Computed values

gaseous HfCl(OH)3, name: chlorotrihydroxohafnium
functional: PBE0-D3(BJ)//ωB97X-D3(BJ)
remark: not checked against measurements
vertical ionization energy: 10.74 eV
adiabatic ionization energy: 10.42 eV

BaTiO3 in P4mm, tetragonal perovskite structure, in tension along [001], other stresses relaxed
functional: r2SCAN meta-GGA
remark: in r2SCAN the structure is unstable, or nearly so, even before it's strained; the structure may change to another form before the highest stress
strain perpendicular to both the pulling direction and [100] at 27.5% axial extension: -5.0 %
strain perpendicular to both the pulling direction and [100] at 30% axial extension: -5.4 %
strain perpendicular to both the pulling direction and [100] at 32.5% axial extension: -5.8 %
strain perpendicular to both the pulling direction and [100] at 35% axial extension: -6.1 %
strain perpendicular to both the pulling direction and [100] at 37.5% axial extension: -6.5 %
strain perpendicular to both the pulling direction and [100] at 40% axial extension: -6.8 %

gas-phase reaction [AlMe2Et]2 → 2 AlMe2Et
functional: r2SCAN-D4//PBE0-D3(BJ)
ΔH_diss(298 K): 99.7 kJ/mol

wurtzite GaN in P63mc, interstitial Co, charge +2, spin 3/2, about C3v symmetry, nucleus: Ga with 4 N at 1.90 to 2.02 Å and 1 Co at 2.58 Å, 2.58 Å from the atom with the most spin, mean of 3 alike
functional: PBEsol on HSE06 geometries
remark: the sign means little, as η is near 1
⁶⁹Ga nuclear quadrupole coupling eQV_zz/h: -26.1 MHz